amorphous InGaZnO₄ with a low mass density of 5.53 g cm⁻³, O atom (bonded to 1 In and 2 Ga; 3.96 Å from the defect) at interstitial H (charge -1; as a hydroxyl; nearest metals Ga at 2.3 Å, Ga at 2.4 Å, Ga at 3.0 Å, Ga at 3.0 Å and Ga at 3.1 Å) | LAK on r2SCAN geometries (remark: such values missed their lab check; a learned potential made the glass; metals trap two of the electrons, and in HSE06 such forms are almost never as stable as charge +1; includes a lasting rearrangement of the glass) | quadrupole coupling C_Q of ¹⁷O: 5.31 MHz
aqueous scission of the silicon–oxygen bond in SiF₃-OSi(OSiH₃)₃ (a molecular model for SiO₂) by HF in the presence of H₃O⁺, 3 further explicit waters, etchant at 1 mol/L, its parts already together, associative path | LC-ωPBE-D3(BJ)/SMD//B3LYP-D4 (remark: this method missed its lab check; in ωB97M-V/SMD it lies below a neighboring minimum, so is no barrier from that side) | Gibbs energy of the third transition state relative to the separated reactants (H transfer, 25 °C): 23.3 kJ/mol